YSc3AlN5 [Cm] / DFT-LDA / a 10.39 angstrom / b 3.131 angstrom / cell length c 7.744 angstrom / ρ 4.804 g cm⁻³ / avg. NN distance r_NN 2.144 angstrom / average bond length from Al to its 6 closest atoms 2.171 angstrom
GaSe, neutral Se vacancy in a sheet, 32-atom cell / HSE (remark: doubtful) / electron affinity (EA) 3.7 eV
Al2 As1 P1 [R3m, no. 160], (11-20) surface, 9.9 Å thick / HSEsol / calculated minimum direct band gap 1.815 eV
Cd1 Hg1 Se2 [P3m1, no. 156], (11-20) surface, 8.8 Å thick / GGA-PBE / ionization energy 5.7 eV
chalcopyrite LiInTe2 [I-42d], neutral In vacancy, 32-atom cell / GGA-PBE / average outward relaxation of the first-neighbor shell around the defect -0.129 angstrom / largest displacement magnitude among host-lattice atoms 0.145 angstrom
C1 Hf3 N2 [P-3m1, no. 164] / PET-OMat-S (machine-learned potential) / heat of formation -1.6 eV atom⁻¹
GeBi2Te4 [R-3m], neutral Bi vacancy, 28-atom cell / rVV10 / average outward relaxation of the first-neighbor shell around the defect -0.040 angstrom / largest displacement magnitude among host-lattice atoms 0.275 angstrom
Co1 Si1 V1 [Pnma, no. 62], (010) surface, 5.3 Å thick / GGA-PBE / electronic DOS in a window of about ±0.2 eV centered on the Fermi energy 1.494 states/eV per atom
Hf3 S4 Se2 [C2/m, no. 12] / rev-vdW-DF2 / harmonic average of the effective mass of holes over crystal directions 0.303 mₑ
Ba2 O6 Pb1 Zn3 [C2, no. 5] / GGA-PBEsol / volume per atom 16 Å³ per atom
Al2AsPO8 [I-4] / MACE-MPA-0+D3(BJ) (machine-learned potential) / heat of formation -2.5 eV atom⁻¹
MgCdI4 [P21/m] / PBE+D3(BJ) / ρ 4.488 g cm⁻³ / avg. NN distance r_NN 2.763 angstrom / a 8.655 angstrom / b 4.335 angstrom / cell length c 13.42 angstrom / cell angle beta (conventional cell) 108.8 °
Ta4NbC5 [R-3m], B substituting for C (site 2 of 3), 20% B / SCAN / electronic DOS in a window of about ±0.4 eV centered on the Fermi energy 0.307 states/eV per atom
HfNi2Si2 [I4/mmm], (100) surface, 5.6 Å film / GGA-PBEsol (remark: doubtful: it includes the strain energy of another functional's geometry) / surface energy σ 2.6 J/m2
Ag1 Ga1 O2 [P3m1, no. 156], (11-20) surface, 8.0 Å thick / GGA-PBE (remark: doubtful: the cells may differ in a second way, such as a distortion that only some of them made, so their differences needn't come from the stated change) / surface energy σ -0.2 J/m2
Hf1 Se4 V1 [C2/m, no. 12], 2D sheet, 2 monolayers / GGA-PBEsol / workfunction 5.5 eV
Al4Sb3P [P-42m], neutral Sb interstitial, under -1% of biaxial strain in the (001) plane, 32-atom cell / GGA-PBEsol (remark: doubtful: the moment doesn't fit the electron count, so bands are partly filled on this k-mesh) / net magnetic moment of the simulation cell (spin only) 0.828 Bohr magnetons / highest spin moment of any atom 0.132 Bohr magnetons
β-Ga2Se3 [Cc, no. 9], (010) surface, 17.5 Å thick / GGA-PBEsol / surface energy σ 0.4 J/m2
moissanite-6H (SiC), N on the C site (NC) (site 3 of 3), 1 in every 24 substituted / GGA-PBE / calculated widest gap in the density of states around E_F 1.341 eV / calculated energy gap between occupied and unoccupied states 0.000 eV [experiment: undoped SiC (6H, P63mc): band gap = 3.0 eV (300 K)]
MgZnO2 [Cm], neutral Mg vacancy (site 1 of 3), 24-atom cell / DFT-LDA / net magnetic moment of the simulation cell (spin only) 1.933 Bohr magnetons / highest spin moment of any atom 0.609 Bohr magnetons
As1 C8 Si9 [Cm, no. 8], middle dopant pair / GFN1-xTB (tight binding) / pair binding energy (negative = bound) -0.853 eV
Ge1 Nb1 Si1 Ti1 [Cm, no. 8], (010) surface, 9.1 Å thick / revPBE (remark: doubtful: it includes the strain energy of another functional's geometry) / surface energy σ 1.5 J/m2
FeNiB2 [P21/m] / GGA-PBEsol / electronic DOS in a window of about ±0.2 eV centered on the Fermi energy 0.388 states/eV per atom
Ga4AlP2As3 [R3m], (11-20) surface, 7.8 Å film / DFT-LDA / avg. NN distance r_NN 2.365 angstrom / height difference between the highest and lowest nuclei in the film 6.527 angstrom / min. internuclear distance 2.302 angstrom